{"formula": "intermetallic Sr3Rh4Zn2", "case": "slab cut parallel to the (001) plane, approximately 8 Å thick, indexed in the ordered unit cell, with Pt on the outermost Rh sites", "xc": "hybrid DFT (HSE06)", "remark": "doubtful", "density of states within about 0.2 eV of the Fermi level [states/eV per atom]": 0.309}